GaAl7N8 (Cm), Pd on Ga's site, an ordered alloy / r2SCAN / r_min(Pd–N), charge state q = +2 1.99 Å / off-center distance of the Pd dopant, charge state +2 0.11 Å / r_min(Pd–N), charge state q = +1 2.02 Å / off-center distance of the Pd dopant, charge state +1 0.07 Å / r_min(Pd–N), charge state q = 0 2.09 Å / off-center distance of the Pd dopant, charge state 0 0.01 Å
tantalum(V) nitride (Ta3N5) (Cmcm, orthorhombic), substitutional Pd on the Ta site, at the 4c position, 6 × N at ⟨d⟩ = 2.08 Å / HSE06 / r_min(Pd–N), charge state q = -3 1.95 Å / off-center distance of the Pd dopant, charge state -3 0.24 Å